Simulation summary

Task: estimate the LDA result for tungsten disulfide (WS2) [P63/mmc].
Answer: conduction-band effective mass 0.47 m_0

Q: What does r²SCAN give for ordered Sn0.75Ge0.25O2 [Immm] (under biaxial strain of +1% in the (100) plane)?
A: The conduction-band effective mass is 0.22 m_0.

Task: estimate the AM05 result for BaSrTi2O6 [P4/mmm].
Answer: conduction-band effective mass 0.56 m_0

Q: What does BLYP give for cubic perovskite YAlO3 [Pm-3m]?
A: The conduction-band effective mass is 0.49 m_0.

Task: estimate the GGA-PBEsol result for ordered BaZr0.5Ti0.5O3 [P4/mmm] (+3% strain applied along the [001] axis) (remark: doubtful).
Answer: conduction-band effective mass 0.66 m_0

Q: What does LDA give for KCoO2 [Cmme] (+1% biaxial strain in the (001) plane) (remark: doubtful)?
A: The conduction-band effective mass is 2.95 m_0.

Task: estimate the r²SCAN+rVV10 result for AuP2SbSe6 [C2].
Answer: conduction-band effective mass 0.70 m_0

Q: What does GGA-PBE give for RbMg2AsSe [I-4m2] (lattice fixed to that of RbCd2AsSe)?
A: The conduction-band effective mass is 0.13 m_0.

Q: What does PW91 give for MgNiO2 [R-3m] (under biaxial strain of -1.2% in the (0001) plane)?
A: The conduction-band effective mass is 1.90 m_0.

Q: What does LDA give for ordered Hf0.5Zr0.25Ti0.25O2 [P-42m] (under biaxial strain of -0.5% in the (001) plane) (remark: doubtful)?
A: The conduction-band effective mass is 1.91 m_0.

Task: estimate the GGA-PBE result for lithium metathiogermanate (Li2GeS3) [Cc] (remark: doubtful).
Answer: conduction-band effective mass 0.63 m_0

Q: What does optB88-vdW give for Ba3Ti2SnO9 [P4/mmm] (at 8 gigapascals)?
A: The conduction-band effective mass is 0.63 m_0.

Task: estimate the GGA-PBEsol result for corundum-type rhodium(III) oxide (under biaxial strain of +1.5% in the (10-10) plane).
Answer: conduction-band effective mass 2.56 m_0

Task: estimate the GGA-PBE result for YAlN2 [Pmmn] (remark: doubtful).
Answer: conduction-band effective mass 0.34 m_0

Task: estimate the r²SCAN result for ZrGeTe4 [Cmc21].
Answer: conduction-band effective mass 0.37 m_0

Q: What does GGA-PBE give for ordered RbTa0.5Nb0.5O3 [Fm-3m]?
A: The conduction-band effective mass is 0.40 m_0.

Q: What does LDA+U give for Ta3VN4O4 [Cm] (remark: doubtful)?
A: The conduction-band effective mass is 1.39 m_0.

Q: What does GGA-PBE give for rhombohedral perovskite BiAlO3 (under +3.6% shear between [0001] and [1-100])?
A: The conduction-band effective mass is 0.40 m_0.

Task: estimate the LDA result for Ge2SiN4 [I-42d] (under biaxial strain of +1% in the (001) plane).
Answer: conduction-band effective mass 0.33 m_0

Q: What does GGA-PBEsol give for K5LiSe3 [P-62m]?
A: The conduction-band effective mass is 0.29 m_0.

Task: estimate the GGA-PBEsol result for ordered Cd0.25Zn0.75Te [P3m1] (under biaxial strain of -2.4% in the (0001) plane).
Answer: conduction-band effective mass 0.08 m_0

Q: What does LDA give for ordered Ge1.5Si1.5N4 [C2] (under biaxial strain of +1% in the (010) plane)?
A: The conduction-band effective mass is 0.37 m_0.

Q: What does r²SCAN give for Ge3Si11 [Imm2] (uniaxially strained by +3% along [100], zero transverse strain)?
A: The conduction-band effective mass is 0.30 m_0.

Q: What does RPBE+U give for ordered Ge0.5Si0.5O2 [Cmmm]?
A: The conduction-band effective mass is 0.31 m_0.

Task: estimate the r²SCAN result for AgLaNCl [R3m].
Answer: conduction-band effective mass 0.38 m_0

Task: estimate the rev-vdW-DF2 result for an ultrathin sheet of Hf2ZrS6 (remark: doubtful).
Answer: conduction-band effective mass 0.45 m_0

Task: estimate the GGA-PBEsol result for BaPO3 [P21/c] (uniaxially strained by +3% along [100], zero transverse strain).
Answer: conduction-band effective mass 1.23 m_0

Task: estimate the GGA-PBE result for gallium antimonate (GaSbO4) [P3121].
Answer: conduction-band effective mass 0.41 m_0

Q: What does GGA-PBEsol give for ilmenite-type magnesium metastannate [R-3]?
A: The conduction-band effective mass is 0.29 m_0.

Task: estimate the SCAN result for Y2ScAlO6 [P4/mmm].
Answer: conduction-band effective mass 0.51 m_0

Task: estimate the GGA-PBE result for NaLaHf2O6 [P4/mmm] (at 6 gigapascals) (remark: doubtful).
Answer: conduction-band effective mass 1.17 m_0

Q: What does GGA-PBEsol give for Sn3Zn2CdS3Se3 [P31m]?
A: The conduction-band effective mass is 0.36 m_0.